DFT results

4H-SiC, Pt_Si, 4H polytype, charge -1, spin 3/2, on the hexagonal site of Si, about C3v symmetry, nucleus: C with 4 Si at 1.87 to 1.90 Å, 4.8 Å from the atom with the most spin, mean of 3 alike / DD-PBE0 on HSE06 geometries / A_iso(¹³C) 3.93 MHz / anisotropic ¹³C HFC A_aniso (A∥ = A_iso + 2A_aniso) 0.61 MHz / net spin within the atom's Voronoi cell 0.016 electrons